Relaxed structures from a DFT study of these cases:
- a Ga dangling bond (backed by three N) with added OH near the interface of Si3N4 on the polar faces of Al0.25Ga0.75N
- a Ga dangling bond (backed by three N) near the interface of Si3N4 on the polar faces of Al0.25Ga0.75N

They can include metastable forms and reference structures, such as a clean host or a free molecule. Learned potentials proposed many of the starting structures, and made any amorphous part.

A periodic cell (Al20Ga55H21N146OSi50, charge +1, net moment 1 μB), relaxed in r2SCAN:
293
Lattice="11.4786 0 0 -0.4415 11.4701 0 -0.3003 -0.2072 23.7841" pbc="T T T"
H 7.264 10.325 0.016
N 10.195 1.204 0.472
N 0.04 6.635 0.537
N 9.172 4.411 0.678
N 6.987 1.985 0.776
N 3.83 2.72 0.833
N 0.746 3.525 0.837
N 6.088 5.032 0.765
N 2.124 8.903 0.831
N 10.561 9.685 0.812
N 4.301 11.085 0.775
N 1.635 0.423 0.946
N 8.301 7.374 0.914
N 5.241 8.047 0.901
N 3.094 5.808 0.963
N 7.465 10.428 1
Ga 8.738 2.501 1.24
Ga 10.135 7.864 1.326
Al 9.246 10.971 1.306
Ga 6.535 0.283 1.421
Ga 3.361 0.898 1.437
Al 0.397 1.684 1.353
Ga 5.688 3.192 1.396
Ga 10.946 4.876 1.399
Ga 7.836 5.577 1.443
Al 4.773 6.277 1.446
Ga 1.777 7.063 1.374
Al 0.836 10.19 1.406
Ga 2.57 4.087 1.458
Ga 6.986 8.637 1.536
Ga 3.901 9.336 1.49
N 8.789 2.519 3.247
N 9.227 10.941 3.224
N 0.357 1.758 3.267
N 10.963 4.85 3.308
N 10.102 7.846 3.285
N 0.86 10.081 3.315
N 6.526 0.211 3.367
N 3.489 0.959 3.381
N 5.661 3.325 3.353
N 2.575 4.063 3.401
N 7.824 5.551 3.364
N 4.82 6.332 3.363
N 1.736 7.115 3.364
N 6.946 8.616 3.444
N 3.896 9.325 3.415
Ga 1.682 0.449 3.918
Ga 10.095 1.244 3.936
Ga 6.998 2.017 3.927
Ga 9.2 4.29 3.948
Al 3.041 5.834 3.926
Ga 10.545 9.653 3.923
Ga 3.904 2.758 3.985
Ga 0.801 3.522 3.962
Al 6.087 5.06 3.969
Ga -0.036 6.613 3.987
Ga 8.332 7.347 3.971
Al 5.216 8.084 4.007
Al 2.136 8.862 3.99
Ga 7.455 10.437 3.962
Ga 4.344 11.148 4.03
N 2.998 5.849 5.848
N 1.694 0.464 5.891
N 10.097 1.231 5.888
N 6.989 1.962 5.896
N 3.895 2.756 5.928
N 0.775 3.548 5.916
N 9.252 4.303 5.897
N 6.106 5.049 5.853
N -0.03 6.563 5.938
N 8.337 7.364 5.907
N 5.191 8.132 5.886
N 2.163 8.855 5.891
N 10.537 9.655 5.874
N 7.424 10.458 5.914
N 4.369 11.133 5.983
Al 6.552 0.217 6.521
Ga 8.762 2.503 6.509
Ga 5.674 3.264 6.525
Ga 2.568 4.057 6.516
Al 10.981 4.807 6.517
Ga 7.875 5.562 6.492
Ga 4.775 6.324 6.514
Al 1.72 7.1 6.49
Ga 10.113 7.878 6.526
Ga 6.978 8.646 6.497
Al 3.893 9.366 6.514
Ga 0.83 10.147 6.542
Ga 9.213 10.919 6.535
Ga 3.453 0.968 6.556
Ga 0.382 1.742 6.551
N 6.544 0.218 8.426
N 10.992 4.795 8.414
N 7.829 5.558 8.428
N 1.727 7.1 8.382
N 6.946 8.627 8.442
N 3.922 9.327 8.405
N 3.425 1.007 8.53
N 0.416 1.705 8.525
N 8.759 2.504 8.452
N 5.639 3.291 8.484
N 2.611 4.014 8.48
N 4.827 6.318 8.475
N 10.108 7.915 8.47
N 0.847 10.193 8.518
N 9.217 10.918 8.487
Ga 9.199 4.314 9.024
Al 6.111 5.039 9.045
Ga -0.04 6.607 9.024
Ga 8.317 7.364 9.009
Al 5.225 8.093 9.024
Ga 4.322 11.129 9.033
Al 1.71 0.455 9.149
Ga 10.086 1.237 9.108
Ga 6.983 2 9.088
Al 3.908 2.774 9.079
Ga 0.839 3.522 9.12
Ga 3.021 5.821 9.084
Ga 2.155 8.862 9.109
Ga 7.435 10.407 9.073
Ga 10.559 9.695 9.185
N 9.194 4.314 10.948
N 6.131 5.013 10.94
N -0.017 6.647 10.948
N 8.346 7.386 10.92
N 5.21 8.091 10.914
N 3.917 2.782 10.988
N 2.965 5.844 11.044
N 7.441 10.406 11.032
N 4.276 11.043 10.984
N 1.694 0.458 11.092
N 10.074 1.297 11.055
N 7.041 1.978 11.064
N 0.819 3.501 11.127
N 2.182 8.81 11.081
N 10.562 9.76 11.209
Ga 3.502 0.961 11.539
Ga 10.961 4.873 11.522
Ga 6.485 0.156 11.582
Al 0.351 1.715 11.649
Al 8.789 2.58 11.579
Ga 5.695 3.248 11.643
Ga 7.866 5.627 11.576
Ga 4.788 6.279 11.552
Ga 10.097 7.906 11.6
Ga 6.985 8.599 11.561
Al 3.93 9.266 11.608
Ga 2.601 4.064 11.748
Al 1.666 7.077 11.675
Ga 9.131 11.027 11.762
Ga 0.94 10.113 11.87
H 0.263 1.53 13.231
N 6.077 -0.08 13.397
O 3.868 1.304 13.437
N 8.938 2.946 13.385
N 10.782 5.204 13.45
N 6.967 8.275 13.447
N 8.062 5.772 13.495
N 4.961 6.122 13.461
N 9.986 7.817 13.494
H 3.439 2.169 13.616
N 1.398 7.135 13.554
N 4.046 8.697 13.558
N 5.62 3.192 13.722
N 2.989 4.155 13.679
N 9.004 -0.009 13.798
N 1.557 9.825 13.818
H -0.033 4.534 13.867
Si 9.135 4.565 13.932
H 4.256 9.636 13.941
H 6.588 3.413 13.972
Si 8.386 7.416 14.006
Si 5.474 7.63 14.046
Si -0.223 6.84 14.116
Si 4.607 4.647 14.216
Si 5.451 1.268 14.332
H 0.432 2.665 14.294
Si 2.378 8.344 14.32
H 9.301 10.968 14.349
Si 6.93 11.182 14.481
Si 8.791 1.717 14.558
N 0.531 3.4 15.01
N 7.196 1.372 15.087
Si 0.882 10.605 15.111
Si 2.139 3.917 15.159
N 1.51 0.81 15.388
N 10.658 10.646 15.536
N 9.182 4.329 15.603
N 8.457 7.857 15.714
N 4.639 0.445 15.801
N 10.065 1.837 15.766
N 3.317 2.753 15.783
N 5.681 7.651 15.757
N 6.576 10.174 15.794
N 4.715 4.825 15.95
N -0.39 6.794 15.869
Si 10.586 3.457 16.031
N 2.802 8.049 16.012
Si -0.131 0.807 16.134
Si 3.015 1.142 16.164
H 9.024 5.127 16.204
N 1.948 5.269 16.255
Si 7.029 8.589 16.298
Si 9.797 7.588 16.751
Si 4.367 7.933 16.755
N 1.28 10.028 16.752
Si 5.264 10.865 16.789
H 6.4 2.028 16.89
Si 4.565 3.348 16.86
Si 0.482 5.758 17.011
Si 3.447 5.402 17.058
Si -0.372 10.2 17.156
N 4.241 9.571 17.4
N 11.064 4.209 17.468
Si 2.503 9.169 17.458
N 5.707 2.35 17.577
H 6.806 6.043 17.694
N 2.574 1.346 17.808
N 10.297 8.916 17.798
N -0.152 0.319 17.864
N 9.395 6.436 17.945
N 6.86 0.117 18.037
N 4.057 6.701 17.955
N 7.081 8.762 18.012
N 3.495 4.001 18.054
H 1.912 0.664 18.154
N 0.6 6.746 18.446
H 8.75 2.136 18.487
Si 7.924 5.992 18.649
Si 7.373 10.353 18.74
Si 2.66 2.731 18.807
Si 10.056 3.884 18.913
Si 5.93 1.27 19.015
N 9.636 2.204 18.983
N 8.352 4.428 19.196
Si 10.561 6.513 19.23
N 2.1 8.848 19.191
Si 10.354 0.684 19.284
N 8.976 10.668 19.367
Si 10.108 9.297 19.501
Si 6.498 8.124 19.577
Si 4.271 6.284 19.682
N 4.98 -0.057 19.811
N 1.286 3.029 19.824
Si 1.6 7.269 19.796
N 10.926 4.978 19.936
N 3.802 2.311 19.987
N 5.418 4.903 20.01
N 2.56 5.858 20.126
N 7.495 6.859 20.105
N 4.889 7.924 20.13
N 6.395 2.48 20.23
N 9.895 7.772 20.177
N 6.637 9.752 20.177
Si 7.112 4.044 20.295
N 2.137 0.322 20.363
Si 1.714 10.066 20.435
Si 1.12 4.656 20.473
N -0.03 9.888 20.458
Si 3.771 0.744 20.65
Si 4.892 3.373 20.617
Si 4.781 9.741 20.66
Si 1.12 1.595 20.913
N 10.981 0.935 21.001
H -0.393 10.698 20.977
Si 8.69 7.373 21.329
N 0.701 7.368 21.414
H 0.167 8.238 21.377
N 3.135 9.884 21.528
Si 7.258 10.096 21.776
N 8.362 0.286 22.015
N 7.345 4.323 22.033
N 0.775 4.832 22.188
N 9.545 6.03 22.217
N 8.203 8.747 22.18
N 4.069 0.947 22.328
N 4.505 3.653 22.271
N 5.527 10.15 22.264
H 7.559 0.827 22.358
Si 9.801 1.258 22.376
N 1.662 2.297 22.397
N 10.105 3.039 22.376
H 5.468 6.142 22.388
Si -0.167 6.245 22.503
Si 8.955 4.406 22.689
Si 5.765 4.754 22.798
Si 4.048 10.833 22.811
Si 3.42 2.416 22.897
Si 0.364 3.351 22.898
H 1.9 8.676 23.594
H 10.206 9.453 23.571
H 7.942 7.327 23.687
H 4.973 7.903 23.664

A periodic cell (Al20Ga55H21N146OSi50, charge +2), relaxed in r2SCAN:
293
Lattice="11.4786 0 0 -0.4415 11.4701 0 -0.3003 -0.2072 23.7841" pbc="T T T"
H 7.262 10.321 0.016
N 10.196 1.203 0.469
N 0.038 6.635 0.537
N 9.172 4.409 0.677
N 6.987 1.983 0.781
N 3.831 2.719 0.833
N 0.745 3.526 0.839
N 6.087 5.03 0.763
N 2.125 8.903 0.829
N 10.561 9.685 0.809
N 4.3 11.084 0.777
N 8.3 7.373 0.913
N 5.24 8.047 0.899
N 1.636 0.427 0.961
N 3.093 5.807 0.964
N 7.464 10.426 0.999
Ga 8.74 2.502 1.245
Ga 10.132 7.864 1.329
Al 9.245 10.969 1.309
Ga 6.537 0.278 1.427
Ga 3.372 0.9 1.446
Al 0.389 1.691 1.359
Ga 5.688 3.194 1.401
Ga 10.944 4.878 1.402
Ga 7.836 5.576 1.445
Al 4.775 6.278 1.447
Ga 1.775 7.064 1.377
Al 0.834 10.181 1.408
Ga 2.569 4.084 1.461
Ga 6.985 8.635 1.539
Ga 3.901 9.333 1.494
N 8.79 2.518 3.245
N 9.227 10.941 3.223
N 0.359 1.757 3.267
N 10.963 4.85 3.309
N 10.103 7.847 3.284
N 0.861 10.084 3.313
N 6.527 0.211 3.368
N 3.488 0.959 3.384
N 5.662 3.324 3.352
N 2.576 4.064 3.4
N 7.824 5.551 3.363
N 4.819 6.332 3.361
N 1.736 7.116 3.362
N 6.946 8.616 3.444
N 3.896 9.325 3.415
Ga 1.682 0.449 3.927
Ga 10.094 1.242 3.938
Ga 6.999 2.017 3.932
Ga 9.199 4.29 3.95
Al 3.041 5.835 3.93
Ga 10.544 9.653 3.924
Ga 3.904 2.759 3.988
Ga 0.801 3.523 3.964
Al 6.088 5.061 3.97
Ga -0.037 6.614 3.989
Ga 8.332 7.347 3.973
Al 5.216 8.084 4.009
Al 2.138 8.863 3.992
Ga 7.456 10.436 3.965
Ga 4.345 11.146 4.033
N 2.998 5.85 5.848
N 1.695 0.464 5.894
N 10.098 1.232 5.888
N 6.99 1.963 5.898
N 3.896 2.756 5.929
N 0.776 3.549 5.915
N 9.253 4.304 5.896
N 6.106 5.05 5.853
N -0.029 6.564 5.936
N 8.337 7.364 5.907
N 5.192 8.132 5.887
N 2.164 8.856 5.891
N 10.538 9.656 5.873
N 7.425 10.459 5.915
N 4.37 11.134 5.984
Al 6.553 0.218 6.523
Ga 8.764 2.504 6.509
Ga 5.675 3.267 6.525
Ga 2.568 4.059 6.517
Al 10.982 4.808 6.516
Ga 7.875 5.563 6.492
Ga 4.776 6.325 6.515
Al 1.72 7.101 6.49
Ga 10.113 7.879 6.526
Ga 6.978 8.646 6.497
Al 3.894 9.367 6.516
Ga 0.831 10.146 6.543
Ga 9.214 10.92 6.535
Ga 3.455 0.969 6.559
Ga 0.383 1.743 6.551
N 6.545 0.22 8.429
N 10.993 4.797 8.414
N 7.83 5.56 8.428
N 1.727 7.102 8.381
N 6.947 8.628 8.442
N 3.923 9.329 8.408
N 3.428 1.008 8.533
N 0.417 1.707 8.524
N 8.761 2.506 8.452
N 5.639 3.293 8.483
N 2.611 4.016 8.479
N 4.828 6.32 8.475
N 10.109 7.916 8.469
N 0.848 10.194 8.518
N 9.218 10.919 8.488
Ga 9.201 4.317 9.021
Al 6.112 5.041 9.042
Ga -0.039 6.608 9.021
Ga 8.318 7.365 9.008
Al 5.226 8.093 9.023
Ga 4.324 11.129 9.033
Al 1.71 0.457 9.147
Ga 10.088 1.239 9.104
Ga 6.985 2.005 9.082
Al 3.909 2.777 9.078
Ga 0.841 3.524 9.119
Ga 3.022 5.823 9.081
Ga 2.154 8.862 9.106
Ga 7.437 10.408 9.069
Ga 10.56 9.695 9.181
N 9.195 4.317 10.948
N 6.133 5.015 10.94
N -0.017 6.648 10.948
N 8.347 7.389 10.92
N 5.213 8.092 10.915
N 3.918 2.786 10.987
N 2.968 5.849 11.04
N 7.442 10.409 11.033
N 4.28 11.044 10.993
N 1.694 0.46 11.091
N 10.075 1.299 11.054
N 7.043 1.984 11.059
N 0.821 3.503 11.126
N 2.181 8.812 11.08
N 10.564 9.76 11.208
Ga 3.5 0.966 11.532
Ga 10.964 4.874 11.517
Ga 4.789 6.28 11.547
Ga 6.492 0.167 11.563
Al 0.353 1.718 11.648
Al 8.791 2.583 11.572
Ga 5.694 3.25 11.636
Ga 7.867 5.628 11.569
Ga 10.099 7.907 11.594
Ga 6.986 8.6 11.558
Al 3.929 9.264 11.601
Ga 2.6 4.072 11.747
Al 1.667 7.077 11.668
Ga 9.135 11.028 11.75
Ga 0.941 10.117 11.862
H 0.26 1.531 13.231
N 6.101 -0.021 13.394
O 3.86 1.304 13.434
N 8.938 2.948 13.382
N 10.785 5.203 13.449
N 8.066 5.778 13.493
N 4.973 6.122 13.459
N 9.987 7.814 13.493
N 6.969 8.285 13.45
H 3.419 2.162 13.62
N 1.398 7.137 13.552
N 4.048 8.701 13.559
N 5.617 3.19 13.728
N 2.983 4.178 13.668
N 9.005 -0.006 13.802
N 1.557 9.825 13.819
H -0.028 4.533 13.864
Si 9.139 4.567 13.93
H 6.584 3.414 13.977
Si 8.386 7.422 14.005
Si 5.478 7.631 14.043
H 4.245 9.634 13.957
Si -0.219 6.837 14.114
Si 4.597 4.65 14.214
Si 5.424 1.299 14.335
H 0.434 2.662 14.295
Si 2.375 8.345 14.31
H 9.306 10.97 14.348
Si 6.937 11.184 14.487
Si 8.811 1.718 14.55
N 0.536 3.396 15.012
N 7.204 1.375 15.089
Si 2.15 3.907 15.149
Si 0.877 10.602 15.11
N 1.506 0.806 15.389
N 10.652 10.645 15.536
N 9.185 4.329 15.601
N 8.458 7.86 15.715
N 4.639 0.446 15.803
N 10.065 1.838 15.768
N 3.332 2.738 15.756
N 5.681 7.652 15.757
N 6.567 10.175 15.79
N -0.386 6.794 15.87
Si 10.591 3.458 16.03
N 4.709 4.827 15.951
N 2.804 8.047 16.01
Si -0.131 0.806 16.137
Si 3.002 1.151 16.169
H 9.022 5.126 16.202
N 1.95 5.265 16.256
Si 7.029 8.588 16.296
Si 9.799 7.587 16.75
Si 4.542 3.342 16.848
Si 4.368 7.923 16.756
N 1.272 10.021 16.752
Si 5.262 10.869 16.785
H 6.4 2.04 16.907
Si 0.483 5.753 17.009
Si 3.447 5.396 17.062
Si -0.379 10.199 17.155
N 4.229 9.571 17.387
N 11.064 4.208 17.471
Si 2.492 9.163 17.46
N 5.682 2.337 17.576
H 6.807 6.042 17.692
N 2.565 1.344 17.811
N 10.292 8.914 17.8
N -0.158 0.316 17.866
N 9.398 6.438 17.948
N 6.851 0.117 18.036
N 4.053 6.701 17.959
N 7.074 8.766 18.011
N 3.491 4.002 18.06
H 1.933 0.647 18.179
N 0.602 6.743 18.448
H 8.742 2.137 18.506
Si 7.926 5.989 18.646
Si 7.369 10.356 18.742
Si 2.661 2.729 18.806
Si 10.057 3.881 18.913
Si 5.913 1.265 19.017
N 9.636 2.204 18.988
N 8.355 4.428 19.198
Si 10.565 6.511 19.232
N 2.101 8.845 19.193
Si 10.353 0.684 19.286
N 8.972 10.669 19.369
Si 10.103 9.3 19.499
Si 6.499 8.126 19.575
Si 4.272 6.28 19.683
N 4.976 -0.07 19.813
N 1.296 3.026 19.837
Si 1.602 7.265 19.798
N 10.934 4.977 19.935
N 3.816 2.298 19.973
N 5.423 4.904 20.01
N 2.563 5.858 20.134
N 7.502 6.864 20.103
N 4.891 7.921 20.13
N 6.396 2.481 20.218
N 9.892 7.772 20.178
N 6.636 9.752 20.179
Si 7.115 4.045 20.297
N 2.135 0.317 20.368
Si 1.712 10.062 20.44
Si 1.129 4.653 20.481
N -0.034 9.883 20.459
Si 4.89 3.373 20.611
Si 3.768 0.738 20.652
Si 4.779 9.73 20.668
Si 1.117 1.589 20.918
N 10.98 0.929 21.003
H -0.399 10.691 20.983
Si 8.689 7.37 21.338
N 0.689 7.364 21.406
H 0.163 8.239 21.378
N 3.132 9.876 21.532
Si 7.257 10.097 21.778
N 8.358 0.286 22.015
N 7.344 4.319 22.032
N 0.775 4.829 22.191
N 9.545 6.025 22.214
N 8.202 8.746 22.181
N 4.07 0.943 22.328
N 4.502 3.649 22.265
N 5.526 10.147 22.264
H 7.557 0.825 22.367
Si 9.799 1.256 22.38
N 1.66 2.288 22.404
N 10.106 3.037 22.373
H 5.466 6.139 22.384
Si -0.169 6.24 22.509
Si 8.954 4.401 22.691
Si 5.762 4.752 22.798
Si 4.047 10.83 22.816
Si 3.421 2.412 22.9
Si 0.362 3.349 22.901
H 1.903 8.674 23.592
H 10.206 9.453 23.569
H 7.938 7.325 23.687
H 4.973 7.903 23.662

A periodic cell (Al20Ga55H21N146OSi50, charge +1, net moment 1 μB), relaxed in r2SCAN:
293
Lattice="11.4786 0 0 -0.4415 11.4701 0 -0.3003 -0.2072 23.7841" pbc="T T T"
H 7.264 10.325 0.018
N 10.194 1.203 0.475
N 0.037 6.637 0.544
N 9.172 4.411 0.681
N 6.988 1.984 0.783
N 3.833 2.717 0.84
N 0.746 3.525 0.847
N 6.09 5.031 0.77
N 2.124 8.901 0.839
N 10.56 9.685 0.817
N 4.304 11.082 0.779
N 1.635 0.42 0.946
N 3.099 5.807 0.945
N 8.301 7.375 0.917
N 5.241 8.045 0.907
N 7.464 10.426 1.002
Ga 8.739 2.502 1.242
Ga 10.136 7.863 1.33
Al 9.246 10.97 1.308
Ga 6.535 0.282 1.425
Ga 3.358 0.896 1.439
Al 0.403 1.681 1.356
Ga 5.688 3.192 1.4
Ga 10.947 4.877 1.401
Ga 7.834 5.577 1.445
Al 4.761 6.273 1.448
Ga 1.79 7.052 1.372
Al 0.837 10.191 1.41
Ga 2.578 4.1 1.458
Ga 6.984 8.636 1.538
Ga 3.9 9.332 1.494
N 9.224 10.94 3.227
N 0.356 1.756 3.272
N 8.789 2.519 3.251
N 10.962 4.85 3.312
N 10.1 7.846 3.29
N 0.858 10.079 3.323
N 6.525 0.209 3.372
N 3.49 0.956 3.386
N 5.66 3.324 3.359
N 2.575 4.058 3.406
N 7.824 5.551 3.367
N 4.823 6.333 3.37
N 1.734 7.115 3.369
N 6.945 8.617 3.448
N 3.896 9.323 3.42
Ga 1.683 0.447 3.915
Ga 10.093 1.243 3.936
Ga 6.997 2.017 3.926
Ga 9.199 4.29 3.947
Al 3.041 5.832 3.918
Ga 10.543 9.652 3.922
Ga 3.901 2.755 3.985
Ga 0.802 3.522 3.958
Al 6.086 5.061 3.969
Ga -0.035 6.614 3.986
Ga 8.329 7.347 3.972
Al 5.215 8.081 4.011
Al 2.136 8.858 3.991
Ga 7.454 10.436 3.963
Ga 4.343 11.145 4.031
N 2.998 5.847 5.847
N 1.694 0.462 5.896
N 10.093 1.228 5.891
N 6.988 1.961 5.9
N 3.894 2.75 5.934
N 0.772 3.548 5.915
N 9.25 4.304 5.899
N 6.105 5.048 5.855
N -0.032 6.562 5.939
N 8.332 7.364 5.911
N 5.191 8.132 5.894
N 2.165 8.853 5.895
N 10.53 9.654 5.876
N 7.42 10.458 5.919
N 4.369 11.131 5.99
Al 6.55 0.217 6.523
Ga 0.379 1.743 6.54
Ga 8.762 2.504 6.504
Ga 5.672 3.265 6.52
Ga 2.566 4.056 6.509
Al 10.981 4.806 6.513
Ga 7.872 5.562 6.49
Ga 4.773 6.322 6.512
Al 1.72 7.097 6.484
Ga 10.11 7.875 6.524
Ga 6.976 8.648 6.502
Al 3.892 9.366 6.519
Ga 0.826 10.141 6.532
Ga 9.207 10.917 6.537
Ga 3.455 0.963 6.559
N 6.543 0.223 8.434
N 10.992 4.794 8.412
N 7.825 5.559 8.429
N 1.727 7.097 8.378
N 3.922 9.331 8.417
N 3.426 0.995 8.549
N 0.409 1.705 8.515
N 8.759 2.508 8.45
N 5.635 3.292 8.482
N 2.608 4.011 8.474
N 4.826 6.317 8.476
N 10.103 7.91 8.469
N 6.943 8.633 8.453
N 0.837 10.181 8.507
N 9.205 10.914 8.496
Ga 9.2 4.32 9.017
Al 6.109 5.038 9.044
Ga -0.04 6.605 9.017
Ga 8.313 7.362 9.01
Al 5.223 8.088 9.026
Ga 4.337 11.122 9.049
Al 1.69 0.443 9.12
Ga 10.082 1.236 9.097
Ga 6.983 2.01 9.077
Al 3.904 2.776 9.07
Ga 0.84 3.521 9.116
Ga 3.02 5.817 9.082
Ga 2.149 8.857 9.101
Ga 7.423 10.413 9.091
Ga 10.552 9.688 9.179
N 9.197 4.324 10.942
N 6.127 5.006 10.945
N -0.016 6.646 10.943
N 8.339 7.387 10.921
N 5.208 8.088 10.915
N 10.067 1.292 11.047
N 3.91 2.772 10.982
N 2.965 5.838 11.035
N 4.301 11.047 11.035
N 1.66 0.435 11.053
N 7.046 2.006 11.051
N 0.82 3.493 11.123
N 2.179 8.808 11.076
N 7.409 10.429 11.07
N 10.55 9.752 11.205
Ga 3.454 0.958 11.439
Ga 10.969 4.872 11.516
Ga 6.489 0.224 11.621
Al 0.343 1.709 11.623
Al 8.797 2.59 11.556
Ga 5.678 3.242 11.632
Ga 7.863 5.625 11.583
Ga 4.782 6.275 11.55
Ga 10.095 7.896 11.597
Ga 6.98 8.599 11.564
Al 3.925 9.254 11.606
Al 1.669 7.067 11.669
Ga 2.597 4.062 11.778
Ga 9.126 11.022 11.757
Ga 0.926 10.096 11.857
H 0.288 1.494 13.211
O 3.561 1.099 13.383
N 8.99 2.939 13.363
N 10.804 5.199 13.447
N 6.978 8.269 13.444
N 6.128 0.329 13.506
N 8.082 5.763 13.501
N 4.999 6.118 13.451
N 1.4 7.139 13.543
N 9.996 7.814 13.492
N 4.061 8.701 13.558
N 5.489 3.111 13.733
N 2.963 4.258 13.657
N 9.002 -0.004 13.781
N 1.567 9.815 13.816
H 2.694 1.107 13.857
H 0.002 4.538 13.858
Si 9.162 4.564 13.932
H 6.47 3.186 14.02
Si 8.397 7.415 14.004
Si 5.494 7.619 14.043
H 4.237 9.613 14.004
Si -0.211 6.839 14.114
Si 4.564 4.665 14.203
Si 4.961 1.345 14.321
H 0.462 2.658 14.29
Si 2.382 8.327 14.317
H 9.267 10.931 14.333
Si 8.979 1.717 14.529
Si 6.925 11.329 14.578
N 0.582 3.389 15.001
Si 2.195 3.9 15.122
Si 0.897 10.562 15.126
N 7.457 1.443 15.305
N 1.557 0.782 15.364
N 10.68 10.64 15.546
N 9.235 4.311 15.597
N 3.408 2.66 15.693
N 8.465 7.878 15.707
N 4.565 0.388 15.817
N 10.171 1.841 15.762
N 5.688 7.66 15.754
N 6.526 10.195 15.755
N 4.696 4.812 15.938
N -0.377 6.797 15.868
Si 10.654 3.471 16.035
N 2.807 8.041 16.008
Si -0.073 0.789 16.154
H 9.05 5.093 16.211
N 1.959 5.249 16.244
Si 2.983 1.139 16.265
Si 7.031 8.609 16.28
Si 9.802 7.585 16.748
Si 4.548 3.33 16.844
Si 4.371 7.916 16.755
N 1.293 10.022 16.77
Si 5.234 10.842 16.801
H 6.396 2.034 16.898
Si 0.508 5.76 17.009
Si 3.448 5.387 17.056
Si -0.364 10.186 17.171
N 4.241 9.548 17.417
N -0.383 4.214 17.478
Si 2.507 9.144 17.474
N 5.686 2.334 17.574
H 6.814 6.043 17.682
N 10.295 8.91 17.802
N -0.137 0.307 17.871
N 2.501 1.38 17.851
N 9.4 6.429 17.935
N 6.845 0.114 18.024
N 3.485 3.986 18.036
N 4.058 6.69 17.955
N 7.081 8.782 17.994
H 1.92 0.667 18.267
N 0.61 6.751 18.444
H 8.747 2.144 18.512
Si 7.927 5.989 18.643
Si 7.372 10.362 18.738
Si 2.654 2.762 18.835
Si 10.066 3.89 18.913
Si 5.918 1.274 19.015
N 9.654 2.208 18.968
N 8.356 4.426 19.193
Si 10.566 6.516 19.223
N 2.102 8.845 19.204
Si 10.362 0.687 19.291
N 8.977 10.676 19.359
Si 10.104 9.295 19.507
Si 6.499 8.128 19.565
Si 4.275 6.278 19.686
N 4.971 -0.058 19.806
Si 1.602 7.266 19.809
N 1.283 3.04 19.851
N 10.925 4.986 19.938
N 3.806 2.31 19.992
N 5.421 4.9 20.014
N 2.564 5.858 20.135
N 7.497 6.864 20.09
N 4.893 7.925 20.123
N 6.4 2.478 20.227
N 9.897 7.768 20.172
N 6.637 9.756 20.171
Si 7.112 4.047 20.296
N 2.135 0.321 20.383
Si 1.713 10.065 20.449
Si 1.114 4.664 20.491
N -0.033 9.891 20.457
Si 4.897 3.37 20.622
Si 3.77 0.745 20.659
Si 4.778 9.736 20.661
Si 1.121 1.597 20.932
N 10.982 0.936 21.005
H -0.394 10.702 20.976
Si 8.69 7.372 21.324
N 0.702 7.37 21.422
H 0.16 8.233 21.378
N 3.138 9.881 21.533
Si 7.259 10.096 21.773
N 8.363 0.286 22.014
N 7.346 4.324 22.033
N 0.767 4.836 22.198
N 9.541 6.032 22.219
N 8.205 8.748 22.171
N 4.074 0.946 22.335
N 4.51 3.65 22.275
N 5.529 10.151 22.26
H 7.558 0.827 22.354
Si 9.8 1.26 22.384
N 1.666 2.3 22.41
N 10.106 3.039 22.381
H 5.472 6.144 22.393
Si -0.17 6.248 22.513
Si 8.955 4.407 22.692
Si 5.765 4.755 22.803
Si 4.05 10.831 22.816
Si 3.423 2.416 22.906
Si 0.366 3.354 22.909
H 1.9 8.674 23.601
H 10.209 9.454 23.577
H 7.944 7.324 23.69
H 4.969 7.896 23.67
